First-principles data

r²SCAN+rVV10 run on ZnHfN2 in P3m1 finished: density = 9.43 g/cm³, energy above competing phases = -67 meV/atom, cohesive energy = 5.74 eV/atom
r²SCAN run on Pd48BP15 in Cm finished: density = 9.97 g/cm³, energy above competing phases = -2 meV/atom, cohesive energy = 4.46 eV/atom, states at Fermi level = 0.32 per eV per atom
r²SCAN run on Sc₃Se₄ in I4/mmm, no. 139 finished: density = 4.74 g/cm³, energy above competing phases = 55 meV/atom, cohesive energy = 5.08 eV/atom, states at Fermi level = 0.30 per eV per atom
r²SCAN+U+rVV10 run on CdI2-type GeI2 in P-3m1 finished: density = 5.09 g/cm³, energy above competing phases = -42 meV/atom
PBEsol run on Y3GaN in Pm-3m finished: density = 5.63 g/cm³, energy above competing phases = -40 meV/atom, states at Fermi level = 0.36 per eV per atom
r²SCAN run on tennantite (Cu₁₂As₄S₁₃) finished: density = 4.70 g/cm³, energy above competing phases = 15 meV/atom, cohesive energy = 3.62 eV/atom, states at Fermi level = 0.60 per eV per atom [measured: density = 4.642 g/cm³ (tetrahedrite, 298 K, X-ray diffraction)]
r²SCAN run on LiMgZr in P4/nmm, no. 129 finished: density = 3.11 g/cm³, energy above competing phases = 17 meV/atom, cohesive energy = 3.01 eV/atom, states at Fermi level = 0.52 per eV per atom
r²SCAN+D4 run on AgGaP₂S₆ in C2, no. 5 finished: density = 3.48 g/cm³, energy above competing phases = 23 meV/atom
r²SCAN run on Ni₂HfSi in P6₃/mmc, no. 194 finished: density = 9.99 g/cm³, energy above competing phases = 44 meV/atom, cohesive energy = 5.85 eV/atom, states at Fermi level = 0.66 per eV per atom
r²SCAN run on CdCN₂ in R-3m, no. 166 finished: density = 4.80 g/cm³, energy above competing phases = -12 meV/atom, cohesive energy = 4.58 eV/atom
r²SCAN+rVV10 run on SrCaGe in Pnma finished: density = 3.68 g/cm³, energy above competing phases = -32 meV/atom, cohesive energy = 3.48 eV/atom
r²SCAN run on Zr₁₀Ga₃Bi₃ in P-62m, no. 189 finished: density = 8.24 g/cm³, energy above competing phases = 46 meV/atom, cohesive energy = 5.04 eV/atom, states at Fermi level = 0.52 per eV per atom
r²SCAN run on SmAg₄Cd₂ in I4/mmm, no. 139 finished: density = 9.44 g/cm³, energy above competing phases = -4 meV/atom, states at Fermi level = 0.50 per eV per atom
r²SCAN run on TbAu₆Zn₆ in Immm, no. 71 finished: density = 13.29 g/cm³, energy above competing phases = -12 meV/atom, states at Fermi level = 0.29 per eV per atom
r²SCAN+U run on Cs₂CoSiO₄ in Cmc2₁, no. 36 finished: density = 4.66 g/cm³, energy above competing phases = -28 meV/atom
r²SCAN+U run on CoCr₈Hf₇F₄₈ in P-1, no. 2 finished: density = 4.56 g/cm³, energy above competing phases = 70 meV/atom, states at Fermi level = 0.30 per eV per atom
r²SCAN run on HoPdAs in Pnma finished: density = 10.15 g/cm³, energy above competing phases = 0 meV/atom, states at Fermi level = 0.01 per eV per atom
r²SCAN run on CaNb31N32 in Pm-3m finished: density = 8.11 g/cm³, energy above competing phases = 221 meV/atom, cohesive energy = 6.65 eV/atom, states at Fermi level = 0.47 per eV per atom
r²SCAN+rVV10 run on La₂N in R-3m, no. 166 finished: density = 6.17 g/cm³, energy above competing phases = 32 meV/atom, cohesive energy = 5.46 eV/atom, states at Fermi level = 0.48 per eV per atom
r²SCAN run on Hf₅CN₄ in R-3m, no. 166 finished: density = 13.56 g/cm³, energy above competing phases = 27 meV/atom, cohesive energy = 7.67 eV/atom, states at Fermi level = 0.27 per eV per atom
r²SCAN run on Y₄HfN₅ in R-3m, no. 166 finished: density = 7.22 g/cm³, energy above competing phases = 18 meV/atom, cohesive energy = 6.65 eV/atom, states at Fermi level = 0.14 per eV per atom
r²SCAN run on Fe8Co2Ge in P-1 finished: density = 8.22 g/cm³, energy above competing phases = 21 meV/atom, cohesive energy = 4.70 eV/atom, states at Fermi level = 0.50 per eV per atom
r²SCAN+U run on Ba₁₆NiSc₇Mo₈O₄₈ in Fmmm, no. 69 finished: density = 6.22 g/cm³, energy above competing phases = 1 meV/atom
r²SCAN run on AgHg₂InSe₄ in I-42m, no. 121 finished: density = 6.77 g/cm³, energy above competing phases = 4 meV/atom, cohesive energy = 2.43 eV/atom